Compound, Case, Functional, Remark, Result
"Ge(100)-(2×1) with every dimer capped by one OH and one H, the OH groups aligned on one side of the row", "surface Ge atom (bonded to 3 Ge, and to Cl of the adsorbate; 1.7 Å below the adsorbate-free surface's top heavy atom) beside reacted BCl3 (split into BCl2HO (with OH from the slab, with no bond to the surface) and Cl (on Ge)), 0.78 nm⁻² coverage", r2SCAN ΔSCF on r2SCAN+rVV10 geometries, "its lab check passed, but had no case like this; a 3p hole stands in for the 3d one; other products may be lower", "EB(Ge 3d5/2) (adsorbate-free surface E_vac = 0, calibrated to one experimental line) 34.45 eV; Ge 3d5/2 chemical shift referenced to the substrate's own Ge 3d5/2 line 0.61 eV; initial-state Ge 3d5/2 chemical shift referenced to the substrate signal 0.44 eV; screening component of the substrate-referenced germanium 3d5/2 binding-energy shift 0.17 eV"
bare TiN(100), "Ge atom (bonded to 4 Cl) of intact adsorbed GeCl4, coverage 0.86 per nm²", r2SCAN ΔSCF on r2SCAN+rVV10 geometries, "its lab check passed, but had no case like this; partly dissociated, with a bond stretched by over 18%; a 3p hole stands in for the 3d one", BE(Ge 3d5/2) relative to the Fermi edge with single-line experimental calibration 30.77 eV
"bare Si0.5Ge0.5(100), with buckled dimers (p(2×2))", "surface Ge atom (bonded to 3 Si, and to Hf of the adsorbate; 0.2 Å below the adsorbate-free surface's top heavy atom) beside reacted HfCp(NMe2)3 (split into C9H17HfN2 (on Ge) and C2H6N (on Si)), coverage 0.82 per nm²", PBEsol ΔSCF on r2SCAN+rVV10 geometries, "its lab check passed, but had no case like this; one random arrangement of the alloy; a 3p hole stands in for the 3d one; other products may be lower", "EB(Ge 3d5/2) (adsorbate-free surface E_vac = 0, calibrated to one experimental line) 33.57 eV; Ge 3d5/2 chemical shift referenced to the substrate's own Ge 3d5/2 line -0.36 eV"
bare monoclinic ZrO2(-111), "Ge atom (in Cl3Ge; bonded to 3 Cl, and to O of the surface) of reacted GeCl4 (split into Cl3Ge (on O and Zr) and Cl (on Zr)), coverage 0.75 per nm²", PBEsol ΔSCF on r2SCAN+rVV10 geometries, "its lab check passed, but had no case like this; a 3p hole stands in for the 3d one; other products may be lower", "EB(Ge 3d5/2) (adsorbate-free surface E_vac = 0, calibrated to one experimental line) 37.86 eV"
"Ru(0001), with a quarter layer of O in hcp hollows (2×2)", "Ge atom (bonded to 4 Cl) of intact adsorbed GeCl4, coverage 0.99 per nm²", r2SCAN ΔSCF on r2SCAN+rVV10 geometries, "its lab check passed, but had no case like this; a 3p hole stands in for the 3d one; at best metastable, as a reacted form is lower", BE(Ge 3d5/2) relative to the Fermi edge with single-line experimental calibration 31.40 eV